## HfCoSi [I4/mmm], (100) surface, 5.5 Å film
r²SCAN+rVV10 results
vacuum work function: 4.22 eV

## Ba2Pt(11-20) surface [R-3m], t_film = 11.3 Å
r²SCAN+SOC results
vacuum work function: 2.24 eV

## CaTi2N3 [Immm], (010) surface, 6.2 Å film
mBEEF results
vacuum work function: 2.73 eV

## MnFe2Ni3(100) surface [C2/m], t_film = 11.1 Å
DFT-LDA results
vacuum work function: 4.17 eV

## Co2PtSi2 [P4/mbm], (100) surface, 16.5 Å film
HSE results
remark: doubtful: a missing or small moment may come from starting with too little spin, or none
vacuum work function: 4.67 eV

## V2In(110) surface [I4/mmm], t_film = 8.9 Å
HSE results
vacuum work function: 4.56 eV

## SnAu(110) surface [Pm-3m], t_film = 14.8 Å
GGA-PBEsol results
vacuum work function: 4.39 eV

## MoN2 (molybdenum dinitride) [P-6m2], (11-20) face, t_film = 8.7 Å
GGA-PBEsol results
vacuum work function: 3.41 eV

## Ta4NbW [P4/mmm], (110) surface, 4.6 Å film
r²SCAN+SOC results
vacuum work function: 4.64 eV

## V3Al(110) surface [P4/mmm], t_film = 6.5 Å
HSE results
vacuum work function: 4.64 eV

## Y6GaAs2, (10-10)-oriented film, around 14 Å in thickness, indices relative to the ordered structure's axes
HSE results
vacuum work function: 2.91 eV

## Ba2IrNiZn6(11-20) surface [R-3m], t_film = 6.6 Å
r²SCAN results
vacuum work function: 3.30 eV

## V4Cr5(110) surface [I4/mmm], t_film = 6.1 Å
HSE results
vacuum work function: 4.95 eV

## Mg2MnNi3(10-10) surface [P63/mmc], t_film = 8.4 Å
HISS results
remark: doubtful
vacuum work function: 3.86 eV

## L21 HfNi2Al(110) surface, t_film = 4.3 Å
r²SCAN results
vacuum work function: 4.01 eV

## Mg8Bi(110) surface [I4/mmm], t_film = 13.7 Å
r²SCAN+D3(BJ) results
vacuum work function: 3.79 eV

## Ni2CuIn2(11-20) surface [P3m1], t_film = 4.2 Å
GGA-PBEsol results
vacuum work function: 4.42 eV

## Pd2AuCuSn4, (10-10) film, about 11 Å thick, with In for the outermost Sn
optPBE-vdW results
vacuum work function: 4.21 eV

## Y3CoAl3Sn2(10-10) surface [P-62m], t_film = 18.6 Å
HSE results
vacuum work function: 3.60 eV

## Ti2WB2, (100)-oriented film, film thickness ~9 Å, plane indexed on the ordered lattice, Zr replacing the outermost Ti atoms
SG4 results
vacuum work function: 3.29 eV

## Au5Cu, (010)-oriented film, ~8 Å thick ({11-20} of the parent hexagonal lattice)
HISS results
vacuum work function: 4.91 eV

## HPbOI, P_O defect in a sheet, 25% P substitution
r²SCAN results
remark: doubtful
vacuum work function: 4.79 eV

## C14 Be2Re(10-10) surface, t_film = 7.5 Å
HISS results
vacuum work function: 4.71 eV

## TaWS2Se2 [Cm], two-dimensional (2D) nanosheet, 3-layer
r²SCAN+D3(BJ) results
remark: doubtful
vacuum work function: 5.90 eV